Calculated properties

Crystal, Symmetry, System, Method, Remark, top zone-centre optical mode [cm^-1]
trigonal Cu2InSb2, "P-3m1, no. 164", -, HSE06 hybrid DFT, without LO-TO splitting, 179
orthorhombic Na2AgCl3, "Immm, no. 71", -1% biaxial strain in the (001) plane, PBE0, without LO-TO splitting, 193
trigonal Ga2BP3, "P3m1, no. 156", -2.25% biaxial strain in the (0001) plane, DFT (PBEsol), without LO-TO splitting, 720
trigonal CaScAg2Pb2, "P-3m1, no. 164", -, PET-OMat-S (machine-learned potential), without LO-TO splitting, 188
trigonal SrPtSO6, "P312, no. 149", -, r2SCAN+D3(BJ)-ATM, without LO-TO splitting, 755
K3Cu3P2, R-3m, -, r2SCAN meta-GGA, without LO-TO splitting, 371
tetragonal MgAlGaSnAs4, "I-4, no. 82", at 2 GPa, r2SCAN meta-GGA, without LO-TO splitting, 347
hexagonal CaNi, "P6_3/mmc, no. 194", -, DFT (PBEsol), without LO-TO splitting, 308
tetragonal As3S3O2, "I4/mmm, no. 139", -, r2SCAN+D3(BJ), without LO-TO splitting, 562
HfNbInAl, P4mm, -, DFT (PBEsol), without LO-TO splitting, 328
Pb4GeSe3Te2, R3m, -, r2SCAN meta-GGA, without LO-TO splitting, 152
tetragonal magnesium dibromide (MgBr2), "I-42d, no. 122", -, r2SCAN meta-GGA, without LO-TO splitting, 301
orthorhombic ordered Mo0.25W0.75, "Immm, no. 71", -1% biaxial strain in the (010) plane, r2SCAN meta-GGA, without LO-TO splitting, 264
cubic palladium monogermanide (PdGe), "P2_13, no. 198", at 5 GPa, HSE12s, without LO-TO splitting, 192
cubic ordered Mg0.75Zn0.25Se, "P-43m, no. 215", -, PET-OMAD-S (machine-learned potential), without LO-TO splitting, 297
tetragonal Cu2Bi2O2SSe, "P4mm, no. 99", +1.2% uniaxial strain along [001], rVV10, without LO-TO splitting, 412
Cd4HgSSe4, R3m, -0.8% biaxial strain in the (0001) plane, PET-MAD-S 1.6 (machine-learned potential), without LO-TO splitting, 273
rhombohedral Ba2Cd3Ge, "R-3m, no. 166", -, PET-MAD-S 1.6 (machine-learned potential), without LO-TO splitting, 140
monoclinic PSeCl, "P2_1/m, no. 11", -, DFT-LDA, without LO-TO splitting, 392
monoclinic Ga3AlAsSb3, "Cm, no. 8", on the lattice of Ga3AlPSb3, DFT (PBEsol), without LO-TO splitting, 341
cubic ScRhCuSi, "F-43m, no. 216", -, DFT (PBEsol), without LO-TO splitting, 289
tetragonal Hf2VAu, "P4/mmm, no. 123", -, HSE06 hybrid DFT, without LO-TO splitting, 253
monoclinic BiGaO3, "Cm, no. 8", at 9 GPa, r2SCAN meta-GGA, without LO-TO splitting, 690
hexagonal Ti4AlSiC2, "P-6m2, no. 187", -, DFT (PBEsol), without LO-TO splitting, 657
rhombohedral LaF2I, "R-3m, no. 166", -, r2SCAN+D3(BJ), without LO-TO splitting, 354
trigonal Y2In3Ga3N8, "P3m1, no. 156", -, DFT (PBEsol), without LO-TO splitting, 701
cubic AuInSn, "F-43m, no. 216", -, r2SCAN meta-GGA, without LO-TO splitting, 112
rhombohedral AlAsTe2, "R3m, no. 160", -, PET-OMAD-S (machine-learned potential), without LO-TO splitting, 248
tetragonal Sr2BaAl, "P4mm, no. 99", on the lattice of Sr2CaAl, HSE06 hybrid DFT, without LO-TO splitting, 195
orthorhombic ordered PbSi0.25Ge0.75, "Pmm2, no. 25", -, DFT (PBEsol), without LO-TO splitting, 390
rhombohedral Na3PS3, "R3m, no. 160", -, SevenNet-l3i5 (machine-learned potential), without LO-TO splitting, 394
orthorhombic Ti3Mo5, "Amm2, no. 38", -, PET-OMat-S (machine-learned potential), without LO-TO splitting, 268